r²SCAN+rVV10 predicts that Al-doped rutile TiO$_{2}$ with 2 Al replacing Ti and 1 O vacancy per 8 formula units (lowest arrangement found, (110) film strained 50% of the way to the lattice of RuO2, space group Cm, the ideal rutile cell's axes a ≤ b) (remark: not checked against measurements; the film keeps a shear from its dopants' order) has a unit-cell edge length a of 4.498 angstrom, a cell parameter along the b axis of 4.498 angstrom and a lattice parameter c of 3.030 angstrom.

r²SCAN+rVV10 predicts that tetragonal (P42/nmc) HfO2 with Ca on 3.12% of the cation sites and W on 3.12% of the cation sites (stress-free, one quasi-random Hf30CaWO64 cell) (remark: this method missed its lab check) has a ΔE relative to the polar Pca2_1 phase of 55.5 meV per formula unit.

PBEsol on HSE06 geometries predicts that the complex formed by a S dopant on a N site and a Ca dopant on an Al site (S$_{\mathrm{N}}$–Ca$_{\mathrm{Al}}$) in 2H-aluminium nitride (charge +1, spin 1/2, about Cs symmetry, nucleus: N with 3 Al at 1.83 to 1.85 Å and 1 Ca at 2.16 Å, 3.78 Å from the atom with the most spin, mean of 2 alike) has an a$_{iso}$(¹⁴N) of 1.29 MHz, a nitrogen-14 anisotropic hyperfine parameter (A∥ − a)/2 of 3.64 MHz, a ¹⁴N nuclear quadrupole coupling constant of -0.68 MHz and a Voronoi spin population of the atom of 0.077 electrons.

rev-vdW-DF2 gives the reaction Ir(Cp)* → Ir(cyclo[CCHCHCHCH])* + H* on Ir(100) (remark: this method missed its lab check) a reaction barrier measured from the adsorbed reactant of 1.31 eV.

rev-vdW-DF2 gives the reaction Ru(C2H5)Cp(CO)2* + H* → RuCp(CO)2* + C2H6* on Ru(10-15) precovered with 11.8 H per nm² (1.69 nm² cell) a stretched Ru-C bond length in the TS geometry (bond breaking) of 2.25 angstrom, a C···H distance in the TS geometry (bond making) of 1.78 angstrom, an imaginary frequency of the transition state (magnitude, rigid slab) of 220 1/cm, a net Bader charge on the adsorbate in the activated complex of -0.50 e and a ZPVE correction to the forward barrier height of 0.05 eV.

r2SCAN predicts that the complex formed by a Li interstitial defect and a Cu dopant on a Zn site (Li$_{\mathrm{i}}$–Cu$_{\mathrm{Zn}}$) in wurtzite zinc(II) oxide [P6$_{3}$mc, no. 186] (charge 0) has a net atomic charge from Bader analysis for one O atom 1.8 Å from the center of the defect of -1.25 e, an O Bader charge averaged over 2 atoms located 2.1 Å from the center of the defect of -1.31 e, a net atomic charge from Bader analysis for one O atom 2.6 Å from the center of the defect of -1.22 e, a net atomic charge from Bader analysis for one O atom 3.0 Å from the center of the defect of -1.32 e, a Zn Bader charge averaged over 3 atoms located 3.1 Å from the center of the defect of 1.26 e and a Zn Bader charge averaged over 2 atoms located 3.3 Å from the center of the defect of 1.25 e.

PBEsol on HSE06 geometries gives the complex formed by a H interstitial defect and a Hf dopant on an Al site (H$_{\mathrm{i}}$–Hf$_{\mathrm{Al}}$) in θ-aluminium oxide [C2/m, no. 12] (charge +1, spin 1/2, on the Al site with 6 O at a mean 1.93 Å, about Cs symmetry, nucleus: Al with 6 O at 1.82 to 2.02 Å, 4.09 Å from the atom with the most spin, mean of 2 alike) (remark: this charge is never the stable one) an aluminum-27 nuclear quadrupole coupling eQV_zz/h of -4.32 MHz and a Voronoi spin population of the atom of 0.010 electrons.

HSE06 predicts that the complex formed by a Ga vacancy defect and antisite As on the Ga sublattice (Vac$_{\mathrm{Ga}}$–As$_{\mathrm{Ga}}$) in cubic gallium(III) arsenide (net spin 1 μB at charge 0 and 0 μB at charge -1) has a generalized coordinate change ΔQ, charge states 0/-1 of 3.05 amu^½ Å and a largest single-atom relaxation between charge states 0 and -1 of 0.20 angstrom.